Computed values

r2SCAN gives cubic BaSnO3 [Pm-3m, No. 221] (cubic perovskite, uniaxial tensile stress along [111], all other stress components zero) (remark: past the first instability in r2SCAN) a transverse strain along [1-10] at 12.5% tensile strain of -2.3 %, a transverse strain along [1-10] at 15% tensile strain of -2.6 %, a transverse strain along [1-10] at 17.5% tensile strain of -2.9 %, a transverse strain along [1-10] at 20% tensile strain of -3.2 %, a transverse strain along [1-10] at 22.5% tensile strain of -3.4 % and a transverse strain along [1-10] at 25% tensile strain of -3.6 %.